When PbSi2C3 (I-4m2) is calculated with PET-OMat-S (machine-learned potential), the formation energy per atom is 0.45 eV/atom.
When Au3Ag3Sn2 (Pmm2) is calculated with r²SCAN (remark: doubtful: it includes the strain energy of another functional's geometry), the formation energy per atom is 0.08 eV/atom.
When NiAs-type CuSn (P63/mmc) is calculated with PET-OMat-S (machine-learned potential), the formation energy per atom is -0.02 eV/atom.
When Ba2PbSnO6 (P4/mmm) is calculated with optB88-vdW (remark: doubtful: it includes the strain energy of another functional's geometry), the formation energy per atom is -2.21 eV/atom.
When FeCo2Ni2 (I4/mmm) is calculated with RPBE (remark: doubtful: it includes the strain energy of another functional's geometry), the formation energy per atom is 0.01 eV/atom.
When SnPbTe2 (Pmn21) is calculated with rev-vdW-DF2, the formation energy per atom is -0.35 eV/atom.
Experimentally, PdS (P42/m) has a formation enthalpy of -75 kJ/mol. When PdS (P63/mmc) is calculated with MACE-MPA-0 (machine-learned potential), the formation energy per atom is -0.16 eV/atom.
We ran PBE+U on CrNiSiO5 (C2/c) and found that its formation energy per atom is -2.25 eV/atom.
Experimentally, TiN (Fm-3m) has a formation enthalpy of -336 kJ/mol (NaCl type, 298 K). When rock-salt TiN (Fm-3m) is calculated with revPBE, the formation energy per atom is -1.80 eV/atom.
When ordered Ta0.5Nb0.5C (P4/mmm) is calculated with PBE, the formation energy per atom is -0.64 eV/atom.
We ran LDA on CdSnGa4O8 (F-43m) (remark: doubtful: it includes the strain energy of another functional's geometry) and found that its formation energy per atom is -1.89 eV/atom.
We ran PET-OMat-S (machine-learned potential) on a sheet of BiSbSe3 and found that its formation energy per atom is -0.33 eV/atom.
When PbHf2SiO8 (P3m1) is calculated with PBE (remark: doubtful: it includes the strain energy of another functional's geometry), the formation energy per atom is -2.47 eV/atom.
As measured, TiC (Fm-3m) has a formation enthalpy of -184.1 kJ/mol (NaCl type, 298 K). We ran rSCAN on rock-salt TiC and found that its formation energy per atom is -1.03 eV/atom.
When AuVO2 (R-3m) is calculated with r²SCAN (remark: doubtful: it includes the strain energy of another functional's geometry), the formation energy per atom is -1.72 eV/atom.
We ran PBE on La7Os2Ni2B9 (C2/m) and found that its formation energy per atom is -0.13 eV/atom.